LC-ωPBE-D3(BJ)/SMD//B3LYP-D4 with no outer waters run on aqueous conversion of [Cr(C2H6O7P2)(H2O)4]⁺ (octahedral, quartet, ligand bound by 2 phosphoryl O, protonated at alcohol O and phosphoryl O ×2) to [Cr(C2H6O7P2)(H2O)5]⁺ (octahedral, quartet, ligand bound by 1 phosphoryl O, protonated at alcohol O and phosphoryl O ×2), balanced by liquid water; ligand, in any protonation state: 1-hydroxyethane-1,1-diphosphonate (remark: not checked against measurements) finished: standard free energy change ΔG° at 25 °C = 43.6 kJ mol⁻¹
B2GP-PLYP-D3(BJ)//ωB97X-D3(BJ) run on gas-phase dissociative ionization e⁻ + Mg(OH)(OEt) → Mg(OH)⁺ + OEt + 2 e⁻ (remark: not checked against measurements; a structure keeps a stray imaginary mode) finished: thermochemical onset at 0 K = 11.50 eV